We ran RPBE ΔSCF on r2SCAN+rVV10 geometries on a surface Ta atom (bonded to 5 N, and to F of the adsorbate; 0.5 Å below the adsorbate-free surface's top heavy atom) beside reacted HF (split into F (on Ta) and H (on Ta)) on bare cubic TaN(100), distorted (coverage 0.65 per nm²) (remark: its lab check passed, but had no case like this; the thin slab distorts; the surface is metastable, as it has a lower form; the slab is probably too thin, so it may be 0.4 eV off; its calibration, in a metal, may not carry over; other products may be lower) and found that its core-level Ta 4f7/2 binding energy (from the Fermi level, calibrated to one measured line) is 24.16 eV.

When a Ta atom (in Cl4Ta; bonded to 4 Cl, and to 2 O of the surface) of the adsorbed product of the step O-H* + TaCl5 → O-TaCl4* + HCl on surface-hydroxylated m-HfO2(001) (7.6 OH_br/nm²) (at a coverage of 0.95/nm²) is calculated with r2SCAN ΔSCF on r2SCAN+rVV10 geometries (remark: its lab check passed, but had no case like this; its calibration, in a metal, may not carry over; the product may have lower forms; less sure for a transition metal in a compound), the core-level Ta 4f7/2 binding energy (from the vacuum level of the adsorbate-free surface, calibrated to one measured line) is 31.65 eV.

When a Ta atom (bonded to 5 F, and to O of the surface) of intact adsorbed TaF5 on (101) surface of α-cristobalite SiO2 with a single-silanol density of 4.9 nm⁻² (at a coverage of 0.61/nm²) is calculated with HSE06 ΔSCF on r2SCAN+rVV10 geometries (remark: its lab check passed, but had no case like this; its calibration, in a metal, may not carry over; less sure, as electrons probably drifted into a level that the hole pulls down; less sure for a transition metal in a compound), the core-level Ta 4f7/2 binding energy (from the vacuum level of the adsorbate-free surface, calibrated to one measured line) is 34.84 eV.

When a Ta atom (in Cl4Ta; bonded to 4 Cl, and to 2 O of the surface) of reacted TaCl5 (split into Cl4Ta (on Mo and O) and Cl (on Mo)) on half-monolayer (2×1) phase of O in triply coordinated sites on Mo(110) (at a coverage of 0.89/nm²) is calculated with PBEsol ΔSCF on r2SCAN+rVV10 geometries (remark: its lab check passed, but had no case like this; its calibration, in a metal, may not carry over; other products may be lower; less sure for a transition metal in a compound), the core-level Ta 4f7/2 binding energy (from the Fermi level, calibrated to one measured line) is 24.84 eV.

When a Ta atom (bonded to 5 N, and to 2 Ru of the surface) of intact adsorbed Ta(NMe2)5 on bare Ru(0001) surface (at a coverage of 0.99/nm²) is calculated with r2SCAN ΔSCF on r2SCAN+rVV10 geometries (remark: its lab check passed, but had no case like this; its calibration, in a metal, may not carry over; at best metastable, as a reacted form is lower; less sure for a transition metal in a compound), the core-level Ta 4f7/2 binding energy (from the Fermi level, calibrated to one measured line) is 24.29 eV.

When a Ta atom (bonded to 5 N, and to N of the surface) of intact adsorbed Ta(NMe2)5 on bare (100) face of TiN (at a coverage of 0.86/nm²) is calculated with r2SCAN ΔSCF on r2SCAN+rVV10 geometries (remark: its lab check passed, but had no case like this; its calibration, in a metal, may not carry over; less sure for a transition metal in a compound), the core-level Ta 4f7/2 binding energy (from the Fermi level, calibrated to one measured line) is 24.44 eV.

When a Ta atom (in C8H24N4Ta; bonded to 4 N, and to N of the surface) of the adsorbed product of the step N-H* + Ta(NMe2)5 → N-Ta(NMe2)4* + HNMe2 on (0001)-oriented β-Si3N4 with surface concentrations of 6.0 × 10¹⁴ NH2/cm² and 6.0 × 10¹⁴ NH/cm² (at a coverage of 0.67/nm²) is calculated with r2SCAN ΔSCF on r2SCAN+rVV10 geometries (remark: its lab check passed, but had no case like this; its calibration, in a metal, may not carry over; the product may have lower forms; less sure for a transition metal in a compound), the core-level Ta 4f7/2 binding energy (from the vacuum level of the adsorbate-free surface, calibrated to one measured line) is 28.56 eV.

We ran PBEsol ΔSCF on r2SCAN+rVV10 geometries on a Ta atom (bonded to 5 N, and to 2 Al of the surface) of intact adsorbed Ta(NMe2)5 on bare RuAl(110) (coverage 1.00 per nm²) (remark: its lab check passed, but had no case like this; its calibration, in a metal, may not carry over; at best metastable, as a reacted form is lower; less sure for a transition metal in a compound) and found that its core-level Ta 4f7/2 binding energy (from the Fermi level, calibrated to one measured line) is 24.05 eV.

When a Ta atom (in C8H24N4Ta; bonded to 4 N, and to O of the surface) of the adsorbed product of the step Ta(NMe2)5 → Ta(NMe2)4* + NMe2* on clean amorphous InGaZnO4 (at a coverage of 0.86/nm²) is calculated with PBEsol ΔSCF on r2SCAN+rVV10 geometries (remark: its lab check passed, but had no case like this; one small patch, and a learned potential made the glass; its calibration, in a metal, may not carry over; the product may have lower forms; less sure for a transition metal in a compound), the core-level Ta 4f7/2 binding energy (from the vacuum level of the adsorbate-free surface, calibrated to one measured line) is 30.19 eV.

We ran HSE06 ΔSCF on r2SCAN+rVV10 geometries on a surface Ta atom (bonded to 6 O; 2.8 Å below the surface's top heavy atom; one of 3 alike) of amorphous Ta2O5 surface with OH at an areal density of 4.7 nm⁻² (remark: its lab check passed, but had no case like this; one small patch, and a learned potential made the glass; the surface is metastable, as it has a lower form; its calibration, in a metal, may not carry over; less sure for a transition metal in a compound) and found that its core-level Ta 4f7/2 binding energy (from the vacuum level, calibrated to one measured line) is 30.97 eV.

When a surface Ta atom (bonded to 10 Ta, and to 2 C and 2 O of the adsorbate; level with the adsorbate-free surface's top heavy atom) beside the adsorbed product of the step Ru(dmbd)(CO)3 → Ru(dmbd)(CO)2* + CO* (dmbd = 2,3-dimethylbutadiene) on bare Ta(110) surface (at a coverage of 0.81/nm²) is calculated with r2SCAN ΔSCF on r2SCAN+rVV10 geometries (remark: its lab check passed, but had no case like this; the product may have lower forms), the core-level Ta 4f7/2 binding energy (from the Fermi level, calibrated to one measured line) is 22.41 eV, the core-level Ta 4f7/2 binding-energy shift (relative to the substrate's own line) is 0.84 eV, the initial-state part of the Ta 4f7/2 shift (relative to the substrate's own line) is 0.78 eV and the final-state (screening) part of the Ta 4f7/2 shift (relative to the substrate's own line) is 0.06 eV.

When a Ta atom (bonded to 5 F, and to 3 O of the surface) of intact adsorbed TaF5 on amorphous Al2O3 surface with OH at an areal density of 7.2 nm⁻² (at a coverage of 0.90/nm²) is calculated with r2SCAN ΔSCF on r2SCAN+rVV10 geometries (remark: its lab check passed, but had no case like this; one small patch, and a learned potential made the glass; the surface is metastable, as it has a lower form; its calibration, in a metal, may not carry over; a bond of the surface opens; less sure for a transition metal in a compound), the core-level Ta 4f7/2 binding energy (from the vacuum level of the adsorbate-free surface, calibrated to one measured line) is 32.69 eV.

When a Ta atom (bonded to 5 N) of intact adsorbed Ta(NMe2)5 on CoSi2(111) (bare, Si-Co-Si termination) (at a coverage of 0.91/nm²) is calculated with RPBE ΔSCF on r2SCAN+rVV10 geometries (remark: its lab check passed, but had no case like this; its calibration, in a metal, may not carry over; at best metastable, as a reacted form is lower; less sure for a transition metal in a compound), the core-level Ta 4f7/2 binding energy (from the Fermi level, calibrated to one measured line) is 24.60 eV.

We ran r2SCAN ΔSCF on r2SCAN+rVV10 geometries on a Ta atom (bonded to 5 Cl, and to O of the surface) of intact adsorbed TaCl5 on p(2×2)-O/Ir(111) (0.25 ML, fcc hollow) (at a coverage of 0.98/nm²) (remark: its lab check passed, but had no case like this; its calibration, in a metal, may not carry over; at best metastable, as a reacted form is lower; a bond of the surface opens; less sure for a transition metal in a compound) and found that its core-level Ta 4f7/2 binding energy (from the Fermi level, calibrated to one measured line) is 24.90 eV.

We ran RPBE ΔSCF on r2SCAN+rVV10 geometries on a Ta atom (bonded to 5 Br) of gaseous tantalum pentabromide (TaBr5) (isolated gas-phase molecule) (remark: its lab check passed, but lacked some of these elements; its calibration, in a metal, may not carry over; less sure for a transition metal in a compound) and found that its core-level Ta 4f7/2 binding energy (from the vacuum level, calibrated to one measured line) is 32.58 eV.

We ran r2SCAN ΔSCF on r2SCAN+rVV10 geometries on a surface Ta atom (bonded to 5 C; 0.2 Å below the surface's top heavy atom; one of 13 alike) of bare (100) face of TaC (remark: its lab check passed, but had no case like this; its calibration, in a metal, may not carry over) and found that its core-level Ta 4f7/2 binding energy (from the Fermi level, calibrated to one measured line) is 23.53 eV.